First-principles data

Task: estimate the r2SCAN meta-GGA result for Ga<sub>2</sub>AlAsSb<sub>2</sub> (space group No. 44) (biaxially strained by -3% in the (001) plane).
Answer: longest Ga bond length in the first coordination shell 2.604 Å and strain perpendicular to the (001) plane 2.669 %

Task: estimate the DFT (PBE) result for ZrNb2N3 (space group I4/mmm) (on the lattice of TiNb2N3).
Answer: mean nearest-neighbor separation 2.146 Å and average distance from the Zr site to its 6 nearest neighbors 2.181 Å

Task: estimate the DFT (PBE) result for RbKBrI (space group No. 123) (biaxially strained by +1.2% in the (001) plane).
Answer: strain perpendicular to the (001) plane -0.381 %

Task: estimate the DFT (PBE) result for La<sub>11</sub>Co<sub>4</sub>Ge<sub>6</sub> (space group No. 12).
Answer: volume 26.4 Å³ per atom

Task: estimate the PET-OMat-S (machine-learned potential) result for SnGe<sub>3</sub>Se<sub>4</sub> (space group No. 12) (biaxially strained by +0.5% in the (001) plane).
Answer: strain energy per atom 0.351 meV/atom and mean in-plane normal stress in the tension-positive convention 0.459 GPa

Task: estimate the r2SCAN meta-GGA result for rutile tin dioxide (space group No. 136).
Answer: hole conductivity effective mass (directional harmonic mean) 1.426 m₀

Q: What does PBE+D4 give for In<sub>2</sub>GaAlS<sub>6</sub> (space group No. 187)?
A: The conduction-band effective mass is 0.10 m₀.

Q: What does PBEsol+SOC give for antifluorite potassium selenide ((001) plane strained biaxially by +3%, remaining dimensions unchanged)?
A: The calculated E<sub>g</sub> is 1.88 eV.